Calculated properties

Compound  Symmetry  Case  Method  Remark  Top optical phonon [cm-1]
VMnGa  I4mm  -  r2SCAN  without LO-TO splitting  357
Au5Ag  Cmmm  +1% uniaxial strain along [010], other dimensions held  PET-OMAD-S (machine-learned potential)  without LO-TO splitting  147
SnHg2Zn2Te5  #160  -  r2SCAN  without LO-TO splitting  173
Ba3BeN2S  #123  -  HSE06  without LO-TO splitting  1158